Computed values

Compound; Space group; Case; Method; Remark; Surface energy per unit area [J/m²]
(1 0 5)-oriented SrRu₂Sb₂ surface; I4/mmm, #139; -; DFT-PBEsol; -; 0.96
(10-11)-oriented TlLa₁₂Ag₃Ge₄S₂₈ surface; P3, #143; -; DFT-r2SCAN; may be polar; 0.61
Sc3HfTa2N6; Cmcm; (011) surface; DFT-r2SCAN; -; 2.39
(2 2 1)-oriented CaPd₄Sb₂ surface; P4₂/mnm, #136; -; DFT-r2SCAN; -; 0.94
La2Pd4Al3; Cmce; (131) surface; DFT-r2SCAN; -; 1.13
(3 1 1)-oriented Zr₂TcAl surface; Fm-3m, #225; -; DFT-r2SCAN; -; 1.95
(0 3 2)-oriented wurtzite-kesterite Ag₂ZnSiS₄ surface; -; -; r²SCAN+rVV10; perhaps lowered by a distortion; 0.50
(2 0 -1)-oriented Pb₄MnSn₁₁Te₁₆ surface; Cm, #8; -; r²SCAN+rVV10; -; 0.34
Zr2Cu2Si3; P4/nmm; (103) surface; DFT-r2SCAN; -; 1.93
(1 3 1)-oriented Ti₃GeN surface; Cmcm, #63; -; r²SCAN+rVV10; -; 2.36
(2 1 1)-oriented Cs₂HgSnTe₄ surface; I-42m, #121; -; r²SCAN+rVV10; -; 0.32
(0 1 0)-oriented Y₆GaTe₂S₃ surface; C2/m, #12; -; r²SCAN+rVV10; -; 0.92
(3-2-12)-oriented Nb₃Mo₃AlSn surface; R3, #146; -; DFT-r2SCAN; -; 2.47
La32N31Te; Pm-3m; (100) surface; DFT-r2SCAN; -; 0.45
(2 2 1)-oriented Nb₆PtCu surface; Pm-3, #200; -; DFT-r2SCAN; -; 2.50
Ta2NbPd3; Pmma; (001) surface; DFT-r2SCAN; -; 2.35
(0 0 1)-oriented Zr₄SiC₂ surface; Cmcm, #63; -; r²SCAN+rVV10; -; 2.27
Hg8Cd3CrTe12; P1; (111) surface; r²SCAN+rVV10; -; 0.33
hexagonal Mn5Si3; P63/mcm; (11-22) surface; DFT-r2SCAN; -; 1.74
(1 1 2)-oriented V₂₀Si₄C₇P surface; Cmm2, #35; -; DFT-r2SCAN; -; 2.85
(0001)-oriented 1H-CaAlSi surface; -; -; DFT-r2SCAN; -; 0.99
(1 1 1)-oriented V₆AuAl surface; Pm-3, #200; -; DFT-r2SCAN; -; 2.38
(1 2 0)-oriented La₅Ge₃N surface; Pnma, #62; -; r²SCAN+rVV10; -; 1.05
(1 0 2)-oriented ZnAl₂GeN₄ surface; I-42m, #121; -; r²SCAN+rVV10; -; 2.52
(1 1 2)-oriented PrFe₂GeC surface; Cmcm, #63; -; DFT-r2SCAN; -; 1.36
V5SiC2; I4/mcm; (112) surface; DFT-r2SCAN; -; 3.01
(1 1 0)-oriented Co₂CrGa Heusler alloy surface; -; -; DFT-r2SCAN; -; 2.34
ZrMnIr; Imma; (001) surface; DFT-r2SCAN; -; 2.31
AlS (aluminum monosulfide); R3m, #160; (0001) surface plane; r²SCAN+rVV10; -; 0.12
(1 0 0)-oriented In₄Se₃S₂ surface; C2/m, #12; -; r²SCAN+rVV10; -; 0.32
(1 1 2)-oriented MgAg₂Au surface; I4/mmm, #139; -; DFT-r2SCAN; -; 0.94
La2SnTe; Cmcm; (010) surface; DFT-r2SCAN; -; 0.37